{"formula": "TaRuO4", "sg": "Cmmm", "xc": "PBE", "density of states within about 0.2 eV of the Fermi level [states/eV per atom]": 0.616, "spin polarisation near the Fermi level [%]": -25.95, "largest spin moment on one atom [μB]": 0.327}
{"formula": "Na₂SO₄-V", "case": "under biaxial strain of -1.5% in the (001) plane", "xc": "rSCAN", "remark": "doubtful", "hole mass (harmonic mean over directions) [m_e]": 3.675}
{"formula": "KBrF₄", "sg": "I4/mcm", "xc": "PBEsol+D3(BJ)", "theoretical band gap [eV]": 3.2}
{"formula": "HfSnO4", "sg": "Cmmm", "case": "+1.6% biaxial strain in the (100) plane", "xc": "PBE", "electron effective mass [electron masses]": 0.31}
{"formula": "ordered Ge₀.₇₅Si₀.₂₅", "sg": "P3m1", "xc": "PET-OMAD-S (machine-learned potential)", "formation energy [eV per atom]": 0.0}
{"formula": "ZrTiCN", "sg": "P4/mmm", "xc": "WC", "density of states within about 0.2 eV of the Fermi level [states/eV per atom]": 0.295, "mean Fermi velocity [10⁵ m/s]": 6.669}
{"formula": "Ta₅MoC₆", "sg": "Cmmm", "xc": "MACE-MPA-0 (machine-learned potential)", "bulk modulus [GPa]": 384}
{"formula": "GeSi₂", "sg": "P3̄m1", "xc": "MACE-MPA-0 (machine-learned potential)", "lowest optical phonon at the zone centre (negative if imaginary) [cm⁻¹]": 78.01}
{"formula": "Ba₃InCoO₆", "sg": "R3̄c", "xc": "PBE+U", "lattice constant a [Å]": 10.19, "lattice constant c [Å]": 11.40}
{"formula": "CrS2", "sg": "I-42d", "xc": "rev-vdW-DF2", "density of states within about 0.2 eV of the Fermi level [states/eV per atom]": 0.473, "spin polarisation near the Fermi level [%]": 78.30, "largest spin moment on one atom [μB]": 2.044, "energy relative to the octahedral (1T) structure [meV/atom]": 241.7}
{"formula": "RhAgCu2", "sg": "Pmm2", "xc": "PET-OMat-S (machine-learned potential)", "formation energy [eV per atom]": 0.2}
{"formula": "BeZn₃Hg₃S₇", "sg": "R3m", "xc": "LDA", "hole mass (harmonic mean over directions) [m_e]": 0.207}
{"formula": "ordered Cd₀.₅Zn₀.₅O", "sg": "P6̄m2", "xc": "MACE-MPA-0 (machine-learned potential)", "elastic constant C44 [GPa]": 43.25}
{"formula": "NaTiNBr", "sg": "R3m", "case": "ε_biax = +3% in the (0001) plane, all other strains zero", "xc": "PBEsol", "remark": "doubtful", "density of states within about 0.2 eV of the Fermi level [states/eV per atom]": 0.340, "spin polarisation near the Fermi level [%]": 85.56}
{"formula": "L11 NiCu", "xc": "PBE", "volume [Å³ per atom]": 11}
{"formula": "Hf₄CN₂", "sg": "I4̄m2", "case": "ε_biax = -2.4% in the (100) plane, all other strains zero", "xc": "PBEsol", "mean distance to the nearest neighbour [Å]": 2.178, "shortest distance from N to its first shell of neighbours [Å]": 2.140, "longest distance from N to its first shell of neighbours [Å]": 2.258}